At the r²SCAN level, LiGaO2 in Pna21 shows a mass density of 4.21 g/cm^3, an E$_{compound}$ − E$_{competing}$ phases of -87 meV atom⁻¹ and a cohesive energy (E$_{coh}$) of 4.74 eV/atom. In experiments on it, the density is 4.175 g/cm³ (orthorhombic).
At the r²SCAN level, PdYGe in Imm2, No. 44 shows a mass density of 7.63 g/cm^3, an E$_{compound}$ − E$_{competing}$ phases of -51 meV atom⁻¹, a cohesive energy (E$_{coh}$) of 5.08 eV/atom and a DOS(E$_F$) of 0.37 per eV per atom.
At the r²SCAN level, MnTaO2N in Cc shows a mass density of 8.13 g/cm^3, an E$_{compound}$ − E$_{competing}$ phases of 57 meV atom⁻¹ and a cohesive energy (E$_{coh}$) of 6.38 eV/atom.
At the r2SCAN+rVV10 level, CuBa$_2$O$_2$Cl in R3m, No. 160 shows a mass density of 4.54 g/cm^3, an E$_{compound}$ − E$_{competing}$ phases of 34 meV atom⁻¹ and a cohesive energy (E$_{coh}$) of 4.95 eV/atom.
At the GGA-PBE level, K2SiH6 in Fm-3m shows a mass density of 1.53 g/cm^3, an E$_{compound}$ − E$_{competing}$ phases of -55 meV atom⁻¹ and a cohesive energy (E$_{coh}$) of 2.39 eV/atom.
According to GGA-PBE, NdTl in Pm-3m has a mass density of 9.69 g/cm^3, an E$_{compound}$ − E$_{competing}$ phases of -37 meV atom⁻¹ and a DOS(E$_F$) of 0.68 per eV per atom.
At the GGA-PBE level, BaSiO3 in R-3m shows a mass density of 5.84 g/cm^3, an E$_{compound}$ − E$_{competing}$ phases of 287 meV atom⁻¹ and a cohesive energy (E$_{coh}$) of 5.87 eV/atom. In experiments on BaSiO3 (monoclinic), the density is 4.4 g/cm³.
At the r2SCAN+U+rVV10 level, cobalt(II) iodide in Pnnm, No. 58 shows a mass density of 5.69 g/cm^3 and an E$_{compound}$ − E$_{competing}$ phases of 67 meV atom⁻¹. When CoI2 (P-3m1) is measured, the density is 5.68 g/cm³ (288 to 298 K).
At the r2SCAN+rVV10 level, SnCu$_2$Te$_3$ in Imm2, No. 44 shows a mass density of 6.16 g/cm^3, a cohesive energy (E$_{coh}$) of 3.36 eV/atom and a DOS(E$_F$) of 0.067 per eV per atom. As measured, SnCu2Te3 (phase not stated) has a density of 6.31 g/cm³ (X-ray).
At the GGA-PBE level, AuBe5-type Ni$_5$Zr shows a mass density of 8.48 g/cm^3, an E$_{compound}$ − E$_{competing}$ phases of -1 meV atom⁻¹, a cohesive energy (E$_{coh}$) of 5.33 eV/atom and a DOS(E$_F$) of 1.16 per eV per atom.
At the r²SCAN level, Na2Fe5O8 in P1 shows a mass density of 3.73 g/cm^3, an E$_{compound}$ − E$_{competing}$ phases of 80 meV atom⁻¹ and a cohesive energy (E$_{coh}$) of 4.86 eV/atom.
At the r²SCAN level, RBBF in R32, No. 155 shows a mass density of 2.96 g/cm^3, an E$_{compound}$ − E$_{competing}$ phases of -31 meV atom⁻¹ and a cohesive energy (E$_{coh}$) of 5.80 eV/atom.
At the r²SCAN level, La$_3$P$_2$S in I4/mmm, No. 139 shows a mass density of 5.22 g/cm^3, an E$_{compound}$ − E$_{competing}$ phases of 14 meV atom⁻¹, a cohesive energy (E$_{coh}$) of 5.66 eV/atom and a DOS(E$_F$) of 0.31 per eV per atom.
At the r²SCAN level, tetragonal terbium oxyhydroxide shows a mass density of 7.49 g/cm^3 and an E$_{compound}$ − E$_{competing}$ phases of -32 meV atom⁻¹. Measurements on TbO(OH) (monoclinic, P21/m) find a density of 6980 kg/m³.
According to r²SCAN, Co$_4$MnSc in F-43m, No. 216 has a mass density of 7.15 g/cm^3, a cohesive energy (E$_{coh}$) of 4.60 eV/atom and a DOS(E$_F$) of 1.04 per eV per atom.
According to r²SCAN, PdPb$_2$NaF$_{11}$ in Cm, No. 8 has a mass density of 5.37 g/cm^3, an E$_{compound}$ − E$_{competing}$ phases of 46 meV atom⁻¹ and a cohesive energy (E$_{coh}$) of 3.46 eV/atom.
At the r2SCAN+rVV10 level, Al$_3$TlTe$_5$ in Cmcm, No. 63 shows a mass density of 5.24 g/cm^3, an E$_{compound}$ − E$_{competing}$ phases of 44 meV atom⁻¹ and a cohesive energy (E$_{coh}$) of 3.39 eV/atom.
At the r²SCAN level, WNbCr$_2$O$_8$ in P2, No. 3 shows a mass density of 6.62 g/cm^3, a cohesive energy (E$_{coh}$) of 6.17 eV/atom and a DOS(E$_F$) of 0.18 per eV per atom.
According to r2SCAN+U, LiMgVF7 in C2 has a mass density of 3.24 g/cm^3 and an E$_{compound}$ − E$_{competing}$ phases of 25 meV atom⁻¹.
According to r2SCAN+rVV10, mercury chromium sulfide in Fd-3m, No. 227 has a mass density of 5.33 g/cm^3, an E$_{compound}$ − E$_{competing}$ phases of -36 meV atom⁻¹ and a cohesive energy (E$_{coh}$) of 3.80 eV/atom. Experimentally, it has a density of 5.32 g/cm³ (spinel).
At the r2SCAN+rVV10 level, RbKCuBr4 in P21 shows a mass density of 3.72 g/cm^3, an E$_{compound}$ − E$_{competing}$ phases of 49 meV atom⁻¹ and a cohesive energy (E$_{coh}$) of 2.97 eV/atom.
At the GGA-PBE level, Cr$_{13}$V$_3$ in Pm-3m, No. 221 shows a mass density of 7.27 g/cm^3, an E$_{compound}$ − E$_{competing}$ phases of 2 meV atom⁻¹, a cohesive energy (E$_{coh}$) of 4.40 eV/atom and a DOS(E$_F$) of 0.52 per eV per atom.
According to r²SCAN, KFeHfTe4 in Cm has a mass density of 5.46 g/cm^3, an E$_{compound}$ − E$_{competing}$ phases of 74 meV atom⁻¹ and a cohesive energy (E$_{coh}$) of 3.71 eV/atom.
According to r²SCAN, Na$_2$SbAsSe$_4$ in Pc, No. 7 has a mass density of 4.19 g/cm^3, an E$_{compound}$ − E$_{competing}$ phases of 7 meV atom⁻¹ and a cohesive energy (E$_{coh}$) of 2.91 eV/atom.